DFT results

ordered HgS$_{0.6}$Se$_{0.4}$ (Cm, No. 8) / AM05 (remark: doubtful: it includes the strain energy of another functional's geometry) / formation energy from the elements: -0.28 eV atom⁻¹